At the r2SCAN ΔSCF on r2SCAN+rVV10 geometries level, a Cl atom (bonded to 2 Hf of the surface; Cl-surface Hf 2.51 to 2.79 Å) of reacted Si2Cl6 (split into Cl4Si2 (on O) and 2 × Cl (on Hf)) on bare monoclinic HfO2(001) (coverage 0.95 per nm²) (remark: its lab check passed, but had no case like this; the surface is metastable, as it has a lower form; other products may be lower) shows a Cl 2p3/2 BE (vs. E_vac of the adsorbate-free surface, one-point calibration to experiment) of 204.89 eV.
At the HSE06 ΔSCF on r2SCAN+rVV10 geometries level, a Cl atom (in Cl3Zr; bonded to Zr; one of 2 alike) of reacted ZrCl4 (split into Cl3Zr (on Al and O) and Cl (on Al)) on clean amorphous Al₂O₃ surface (coverage = 0.90/nm2) (remark: its lab check passed, but had no case like this; one small patch, and a learned potential made the glass; other products may be lower) shows a Cl 2p3/2 BE (vs. E_vac of the adsorbate-free surface, one-point calibration to experiment) of 204.95 eV.